Computed values

Within LDA (VWN), AgPt2Zr (I4/mmm, no. 139) is found to have a D(E) averaged from about 0.2 eV below to about 0.2 eV above EF of 0.368 states/eV per atom and a Fermi-surface average of vF of 5.618 10⁵ m/s. Within r2SCAN+rVV10, SnGaAu2Sr (Imm2, no. 44) is found to have a D(E) averaged from about 0.2 eV below to about 0.2 eV above EF of 0.437 states/eV per atom. Within HSE12s, AlInAgZr (Pmmm, no. 47) is found to have a D(E) averaged from about 0.2 eV below to about 0.2 eV above EF of 0.289 states/eV per atom and a Fermi-surface average of vF of 7.076 10⁵ m/s. Within r2SCAN+SOC, WRh2 (Immm) is found to have a D(E) averaged from about 0.2 eV below to about 0.2 eV above EF of 0.908 states/eV per atom and a Fermi-surface average of vF of 4.070 10⁵ m/s. ZrHfCN (I-4m2) was studied in HISS, where its D(E) averaged from about 0.2 eV below to about 0.2 eV above EF equals 0.167 states/eV per atom. Within WC, Al2Y6N (Fm-3m, no. 225) is found to have a D(E) averaged from about 0.2 eV below to about 0.2 eV above EF of 0.730 states/eV per atom. Within r2SCAN+SOC, Cu4ZnLa (F-43m, no. 216) (at the lattice parameters of LaAuCu4) is found to have a D(E) averaged from about 0.2 eV below to about 0.2 eV above EF of 0.473 states/eV per atom. Within DFT (PBEsol), Sn3Pt2Sc3 (P-62m, no. 189) is found to have a D(E) averaged from about 0.2 eV below to about 0.2 eV above EF of 0.479 states/eV per atom, an isotropic shear modulus μ (Hill approximation) of 50.17 GPa, an E_Hill of 129.9 GPa, an elastic modulus C11 of 182.9 GPa, an elastic modulus C12 of 85.95 GPa and an elastic modulus C13 of 77.78 GPa. Pd2In3 (P-3m1) (+2% uniaxial strain along [11-20]) was studied in TASK, where its D(E) averaged from about 0.2 eV below to about 0.2 eV above EF equals 0.265 states/eV per atom. Within DFT-LDA, Ni4AgZr (F-43m, no. 216) is found to have a D(E) averaged from about 0.2 eV below to about 0.2 eV above EF of 0.641 states/eV per atom. HgRuMo (I4mm, no. 107) was studied in LAK, where its D(E) averaged from about 0.2 eV below to about 0.2 eV above EF equals 0.694 states/eV per atom and its Fermi-surface average of vF equals 3.802 10⁵ m/s. Within r2SCAN meta-GGA, NbMo2Si6 (C222) (+2% biaxial strain in the (001) plane, other dimensions held) is found to have a D(E) averaged from about 0.2 eV below to about 0.2 eV above EF of 0.275 states/eV per atom, a ΔE vs. the undeformed cell of 15.65 meV atom⁻¹ and an avg. in-plane stress (+ = tension) of 8.632 GPa.